DFT results

| formula | space group | system | method | average lattice thermal conductivity at 300 K for a grain size of 50 nm (BTE, machine-learning potential, atomic mass of one element changed) [W/(m·K)] |
|---|---|---|---|---|
| Pt3TiO8 | Pmc21 | temperature: 300, grain: 50, mass of: Ti, mass: 195.0 | Boltzmann equation in PET-MAD, on a structure that the potential relaxed and DFT didn't, with Ti's mass set to 195 | 7.49 |